Calculated properties

Calculations on AgCd (Pm3̄m) (relaxed using the r2SCAN functional) with r²SCAN + spin-orbit coupling + Boltzmann transport with a constant mean free path (remark: the same calculation in r2SCAN missed its lab check; the lattice has imaginary phonons at 295 K in one or more functionals; the mean Hall coefficient's sign depends on the scattering that is assumed) yield a low-field ordinary Hall constant at 295 K (positive if hole-like) of 0.525 ×10⁻¹⁰ m³/C.
With TASK on r²SCAN+rVV10 geometries, we obtain for 2H-MoSe2 (P63/mmc) with Ta on 3.12% of the Mo sites (5.0×10²⁰ cm⁻³) (bulk layered crystal, periodic array of neutral dopants, at the undoped r2SCAN+rVV10 lattice, no spin-orbit coupling) (remark: not checked against measurements; the sampled k-points may miss some valleys) a Fermi level position below the valence band maximum of the undoped host at the same hole concentration with a jellium background of 0.253 eV.
Calculations on a free-standing (011) slab of polar orthorhombic (Pca21) Hf₀.₅Zr₀.₅O₂ with 12 cation layers (polar axis [001], Hf planes alternating with Zr planes, adsorbed F⁻ (positive face) and F on O sites (negative face), each at a coverage of 1 per 37 Å²) with r²SCAN+rVV10 (remark: not checked against measurements) yield a cation interlayer relaxation Δd_7,8 vs. bulk (counted from the P+ surface) of -0.4 %, a cation interlayer relaxation Δd_8,9 vs. bulk (counted from the P+ surface) of 0.8 %, a cation interlayer relaxation Δd_9,10 vs. bulk (counted from the P+ surface) of -1.2 %, a cation interlayer relaxation Δd_10,11 vs. bulk (counted from the P+ surface) of 4.2 % and a cation interlayer relaxation Δd_11,12 vs. bulk (counted from the P+ surface) of -9.4 %.
With harmonic transition-state theory on rev-vdW-DF2, we obtain for the reaction NH3* → NH2* + H* on Ru(10-15) precovered with 8.9 O per nm² (1.35 nm² cell) (remark: this method missed its lab check on clean surfaces' barriers; the layer rearranges into a higher form than its reference, and a lower one may exist; the barrier may be too high, as the path starts above the reactants' lowest state; the search may have missed a lower arrangement of the layer) a log10(k_f/s⁻¹) at 200 °C of -3.6, a log10(k_f/s⁻¹) at 300 °C of -0.7, a log10(k_f/s⁻¹) at 400 °C of 1.4 and a lg(k_rev/s⁻¹) at 300 °C, site-normalised, unit coverages of 3.7.
Calculations on an O vacancy plus added NH near the interface between amorphous SiO₂ and the amorphous InGaZnO₄ beneath it (d_int = 5.6 Å (in a-SiO₂, from interface #1)) with DFT (r2SCAN) (remark: one site in one model; this method missed its lab check) yield a bond length N-H (q = +1) of 1.020 angstrom, a harmonic N-H bond-stretching frequency, q = +1 of 3487 cm^-1, an anharmonic ν(N-H), q = +1 of 3348 cm^-1, a harmonic N–deuterium stretch wavenumber, q = +1 of 2548 cm^-1 and an anharmonic ν(N-D), q = +1 of 2473 cm^-1.
With harmonic transition-state theory on rev-vdW-DF2, we obtain for the elementary step CH₃N* + * → CH₃* + N* on CoSi₂(111) with Si termination (remark: this method missed its lab check on barriers; the surface itself rearranges) a log10(k_f/s⁻¹) at 200 °C of -10.5, a log10(k_f/s⁻¹) at 300 °C of -6.5 and a log10(k_f/s⁻¹) at 400 °C of -3.6.
With hybrid DFT (HSE06), we obtain for the N_O defect in a-In-Ga-Zn-O with a cation ratio of In:Ga:Zn = 1:3:2 (site: O, original first shell: 3 Ga at 1.86/1.87/2.19 Å + 1 In at 2.30 Å) (remark: a learned potential made the glass; not checked against measurements, and a related check on crystals missed; a single hole may be bound too weakly; one site in one model) a transition level ε(0/−) measured down from the CBM of 1.39 eV and a transition level ε(0/−) measured from the VBM of 1.38 eV.
Calculations on Sc₃OsC₄ (C2/m) (r2SCAN-optimized geometry with lattice parameters b < c < a) with LAK yield a ⟨v_F⟩ of 4.74 ×10⁵ m/s.
With HSE06 on r²SCAN geometries, we obtain for a Zn atom (bonded to 4 O; 3.22 Å from the defect) at interstitial H (charge -1; as H on metal; nearest metals Zn at 1.6 Å, Ga at 2.6 Å, Ga at 2.7 Å, Ga at 3.1 Å and Ga at 3.1 Å) in amorphous In-Ga-Zn oxide (In:Ga:Zn = 2:3:1) (remark: such values missed their lab check; a learned potential made the glass; usually not the lowest form at this charge) a QCC C_Q for Zn-67 of -18.7 MHz.
With r²SCAN+rVV10, we obtain for a zero-bias junction of FE HfO₂(001) (Pca2_1) with N-terminated NbN(111) on both sides (8 cation layers, rock-salt NbN strained to match the film, abrupt interfaces, single domain, polarization referenced to cubic fluorite) (remark: not checked against measurements) a principal strain ε_min of the electrode constrained to the film lattice (negative if compressive) of -3.4 % and a maximum principal strain of the electrode matched to the film (tensile positive) of -3.2 %.
Calculations on the V_Al defect in Zr₃Al (Pm3̄m) with r²SCAN + transition-state theory with r²SCAN vibrations (remark: this method missed its lab check on diffusion in compounds) yield a log10 D_d (D_d in cm²/s, diffusivity of the defect itself, T = 300 °C) of -19.3.
Calculations on the gas-phase ion-pair formation e⁻ + SiH(NEt2) → Si(NEt2)⁺ + H⁻ + e⁻ with ωB97M-V//ωB97X-D3(BJ) (remark: not checked against measurements) yield a thermochemical onset at 0 K of 8.39 eV.
With HSE06 (relaxed in HSE06), we obtain for one extra H2O molecule (intact or dissociated into two OH groups) in low-density a-InGaZnO₄ (5.24 g/cm³) (at a site beside a void where it rests at charge 0 as two hydroxyls, with O bonded to Zn at 2.11 Å, In at 2.19 Å, Zn at 2.23 Å, and O bonded to Zn at 1.95 Å, Zn at 1.95 Å) (remark: a learned potential made the glass; not checked against measurements, and a related check on crystals missed; one site in one model) an energy of two hydroxyls relative to the intact molecule of -0.23 eV.
Calculations on the reaction O-[C4H12NSi]* + RuCp2 → O-Ru(C5H5)* + [C4H12NSi]C5H5 (RuCp2 = bis(cyclopentadienyl)ruthenium) at a full inhibitor layer of bis(dimethylamino)dimethylsilane (bound by SiMe2(NMe2)2 + H* → SiC4H12N* + C2H7N; 2.1 per nm²) on amorphous SiO2 with 4.1 OH per nm² (1.45 nm² cell) with r²SCAN+rVV10 (remark: not checked against measurements; a higher saddle may lie on the way; from a constrained structure, not a true saddle; one patch of a glass that a learned potential made; the slab has a lower form) yield a transition-state energy relative to the separated reactants of 3.50 eV and a transition-state energy relative to the adsorbed state of 4.22 eV.
With ωB97X-D3(BJ), we obtain for gaseous SeO2F⁻ (singlet, anion of: fluorodioxoselenium) a zero-point energy correction of 0.212 eV.
With optB88-vdW//rev-vdW-DF2, we obtain for the reaction MoN(CO)2* → Mo(CO)2* + N* on Mo/N-terminated β-Mo2N(001) (remark: the same calculation in rev-vdW-DF2 missed its lab check; the barrier may be far too high, as the path may not begin at the reactant's lowest pose) a forward activation barrier from the adsorbed reactant of 0.81 eV.